Task: estimate the vdW-DF-C09 result for FeAu2Ni (P4/mmm) (remark: not the ground state).
Answer: density of states N(E) averaged over approximately E_F ± 0.2 eV 1.346 states/eV per atom, avg. Fermi velocity v_F 2.252 10⁵ m/s, electron spin polarization in an energy window around E_F -75.44 % and max. atomic spin moment m_s 3.096 μ_B

Q: What does DFT (r2SCAN) give for ZrWAlC (P-6m2, #187) (at 8 GPa)?
A: The density of states N(E) averaged over approximately E_F ± 0.2 eV is 0.546 states/eV per atom.

Task: estimate the DFT-PBEsol result for AuPbO2 (P63/mmc) (-1.6% uniaxial strain along [0001]).
Answer: density of states N(E) averaged over approximately E_F ± 0.2 eV 0.356 states/eV per atom, elastic strain energy 1.682 meV per atom and uniaxial stress (+ tensile, − compressive) -1.811 GPa

Q: What does DFT (LDA) give for Ag3Cu3Sn2 (Pm) (+2.4% biaxial strain in the (001) plane)?
A: The density of states N(E) averaged over approximately E_F ± 0.2 eV is 0.257 states/eV per atom.

Q: What does PBE+D3(BJ) give for VPtS2Se2 (C2/m, #12) (+1% uniaxial strain along [001])?
A: The density of states N(E) averaged over approximately E_F ± 0.2 eV is 0.384 states/eV per atom, the electron spin polarization in an energy window around E_F is 61.97 %, the max. atomic spin moment m_s is 1.112 μ_B, the elastic strain energy is 0.579 meV per atom and the uniaxial stress (+ tensile, − compressive) is 0.950 GPa.

Task: estimate the r2SCAN+rVV10 result for TaNb2C3 (Immm) (+3% shear strain between [010] and [100]).
Answer: density of states N(E) averaged over approximately E_F ± 0.2 eV 0.320 states/eV per atom

Task: estimate the rSCAN result for MoReTe4 (P-6m2, #187).
Answer: density of states N(E) averaged over approximately E_F ± 0.2 eV 0.310 states/eV per atom, electron spin polarization in an energy window around E_F 80.49 % and max. atomic spin moment m_s 0.912 μ_B

Q: What does DFT-PBEsol give for Cr4NbN5 (Immm)?
A: The density of states N(E) averaged over approximately E_F ± 0.2 eV is 0.683 states/eV per atom, the electron spin polarization in an energy window around E_F is 46.11 % and the max. atomic spin moment m_s is 2.368 μ_B.

Task: estimate the DFT (LDA) result for RuCo2Si6 (P-3m1, #164) (at 20 GPa).
Answer: density of states N(E) averaged over approximately E_F ± 0.2 eV 0.312 states/eV per atom

Task: estimate the DFT-PBE result for ordered Ba0.5Ca0.5Si2 (P2/m, #10) (-1% uniaxial strain along [010]).
Answer: density of states N(E) averaged over approximately E_F ± 0.2 eV 0.190 states/eV per atom, elastic strain energy 0.699 meV per atom and uniaxial stress (+ tensile, − compressive) -0.957 GPa

Task: estimate the DFT-PBEsol result for L12-ordered Au3Cu (+2% uniaxial strain along [001], other dimensions held) (remark: doubtful).
Answer: density of states N(E) averaged over approximately E_F ± 0.2 eV 0.323 states/eV per atom

Q: What does DFT-PBE give for ZrTaN2 (P-6m2, #187)?
A: The density of states N(E) averaged over approximately E_F ± 0.2 eV is 0.465 states/eV per atom and the avg. Fermi velocity v_F is 6.073 10⁵ m/s.

Q: What does DFT-PBEsol give for VNbO4 (I-4m2) (+1% biaxial strain in the (100) plane)?
A: The density of states N(E) averaged over approximately E_F ± 0.2 eV is 0.564 states/eV per atom, the electron spin polarization in an energy window around E_F is 89.41 %, the max. atomic spin moment m_s is 1.660 μ_B, the elastic strain energy is 1.467 meV per atom and the average in-plane normal stress (+ tensile, − compressive) is 2.354 GPa.

Task: estimate the DFT-PBE result for Li6FePb2 (P-62m, #189).
Answer: density of states N(E) averaged over approximately E_F ± 0.2 eV 0.783 states/eV per atom, electron spin polarization in an energy window around E_F -64.78 % and max. atomic spin moment m_s 2.722 μ_B

Q: What does TPSS give for CsCl-type ScRu (at 4 GPa)?
A: The density of states N(E) averaged over approximately E_F ± 0.2 eV is 0.821 states/eV per atom and the avg. Fermi velocity v_F is 5.661 10⁵ m/s.

Q: What does WC give for Ta2HfC3 (I4/mmm)?
A: The density of states N(E) averaged over approximately E_F ± 0.2 eV is 0.287 states/eV per atom.

Q: What does DFT-PBEsol give for LuAuSn (F-43m, #216)?
A: The density of states N(E) averaged over approximately E_F ± 0.2 eV is 0.071 states/eV per atom, the Voigt–Reuss–Hill shear modulus is 47.29 GPa, the Hill-averaged Young's modulus is 122.4 GPa, the single-crystal elastic constant C11 is 149.0 GPa, the single-crystal elastic constant C12 is 73.68 GPa and the single-crystal elastic constant C44 is 55.10 GPa.

Task: estimate the r2SCAN+D3(BJ) result for BiSe (P6_3/mmc, #194).
Answer: density of states N(E) averaged over approximately E_F ± 0.2 eV 0.500 states/eV per atom and avg. Fermi velocity v_F 8.320 10⁵ m/s

Task: estimate the DFT-PBEsol result for CoNiAl2 (Cmmm, #65) (+0.5% biaxial strain in the (001) plane).
Answer: density of states N(E) averaged over approximately E_F ± 0.2 eV 0.612 states/eV per atom, elastic strain energy 0.323 meV per atom and average in-plane normal stress (+ tensile, − compressive) 1.143 GPa

Q: What does DFT-PBEsol give for AgAuSn2 (P-3m1) (on the lattice of AgCuSn2)?
A: The density of states N(E) averaged over approximately E_F ± 0.2 eV is 0.336 states/eV per atom and the avg. Fermi velocity v_F is 10.85 10⁵ m/s.

Task: estimate the DFT (r2SCAN) result for PtCuAl3 (P3m1, #156) (+2% biaxial strain in the (0001) plane).
Answer: density of states N(E) averaged over approximately E_F ± 0.2 eV 0.172 states/eV per atom and average in-plane normal stress (+ tensile, − compressive) 5.481 GPa

Task: estimate the DFT-PBE result for Mn2Fe3PtNi4 (P4mm).
Answer: density of states N(E) averaged over approximately E_F ± 0.2 eV 0.793 states/eV per atom, electron spin polarization in an energy window around E_F -47.60 % and max. atomic spin moment m_s 3.432 μ_B

Task: estimate the MS2 result for ordered Hf0.25Ti0.75Si (Pm, #6).
Answer: density of states N(E) averaged over approximately E_F ± 0.2 eV 0.269 states/eV per atom

Task: estimate the DFT-PBEsol result for rock-salt LaS (Fm-3m) (+1% biaxial strain in the (001) plane).
Answer: density of states N(E) averaged over approximately E_F ± 0.2 eV 0.600 states/eV per atom and avg. Fermi velocity v_F 6.652 10⁵ m/s

Task: estimate the DFT-PBE result for SnOS (P4/nmm, #129).
Answer: density of states N(E) averaged over approximately E_F ± 0.2 eV 0.502 states/eV per atom

Task: estimate the DFT-PBEsol result for TaN (P63/mmc).
Answer: density of states N(E) averaged over approximately E_F ± 0.2 eV 0.260 states/eV per atom

Task: estimate the DFT (r2SCAN) result for Au2PdInSn4 (P2/m, #10) (+1.5% biaxial strain in the (001) plane, other dimensions held).
Answer: density of states N(E) averaged over approximately E_F ± 0.2 eV 0.415 states/eV per atom, elastic strain energy 4.962 meV per atom and average in-plane normal stress (+ tensile, − compressive) 2.223 GPa

Q: What does DFT (LDA) give for Sr2PbNbO6 (P4/mmm, #123)?
A: The density of states N(E) averaged over approximately E_F ± 0.2 eV is 0.060 states/eV per atom.

Task: estimate the optB88-vdW result for BaAl4 (I4/mmm).
Answer: density of states N(E) averaged over approximately E_F ± 0.2 eV 0.260 states/eV per atom

Task: estimate the PW91 result for PtAl2 (I4/mmm, #139) (-1% biaxial strain in the (001) plane).
Answer: density of states N(E) averaged over approximately E_F ± 0.2 eV 0.233 states/eV per atom, avg. Fermi velocity v_F 9.901 10⁵ m/s, elastic strain energy 2.813 meV per atom and average in-plane normal stress (+ tensile, − compressive) -3.004 GPa

Task: estimate the DFT (r2SCAN) result for Ca4Bi2PN (Amm2) (on the lattice of Sr4Bi2PN).
Answer: density of states N(E) averaged over approximately E_F ± 0.2 eV 0.185 states/eV per atom

Q: What does DFT (r2SCAN) give for Sr2TiNbO6 (P4/mmm, #123)?
A: The density of states N(E) averaged over approximately E_F ± 0.2 eV is 0.205 states/eV per atom.